Simulation summary

HSE06 on r2SCAN+rVV10 geometries predicts that polar o-HfO2 with 3.12% of the cations replaced by Ca and 1.56% of the O sites left vacant as compensation ((111) film at +1% biaxial strain, one quasi-random Hf31CaO63 cell, lowest unconstrained path found for polarization reversal in 32 formula units) (remark: not checked against measurements) has a ferroelectric switching energy barrier of 53.8 meV per formula unit.
r2SCAN+rVV10 predicts that polar Pca2₁ orthorhombic ZrO2 ((001) film at -2% biaxial strain, lowest unconstrained path found for polarization reversal in 32 formula units) (remark: not checked against measurements; the path passes a structure below both polar states) has a ferroelectric switching energy barrier of 27.7 meV per formula unit.
HSE06 on r2SCAN+rVV10 geometries predicts that polar orthorhombic (Pca21) ZrO2 with Ce on 25% of the cation sites (stress-free, one quasi-random Zr24Ce8O64 cell, lowest unconstrained path found for polarization reversal in 32 formula units) (remark: not checked against measurements; the polar phase is strongly distorted; its saddle is one of uniform reversal) has a ferroelectric switching energy barrier of 3.2 meV per formula unit.
PBEsol gives wurtzite Zn0.67Mg0.33O with Be on 8.33% of the cation sites (stress-free, one quasi-random Zn28Mg16Be4O48 cell, lowest unconstrained path found for polarization reversal in 48 formula units) (remark: not checked against measurements) a ferroelectric switching energy barrier of 46.8 meV per formula unit.